cubic SrTiO3 (Pm-3m) with Ce on 6.25% of the Ti sites (1.0×10²¹ cm⁻³), periodic array of neutral dopants, at the undoped r2SCAN lattice, site symmetry m-3m; r²SCAN (remark: not checked against measurements; forms that distort the whole host were lower); mean radius R_1 of the first coordination shell of Ce 2.119 Å; magnitude of the Ce off-centring from the lattice site 0.00 Å; avg. NN bond length of the replaced host atom (undoped) 1.953 Å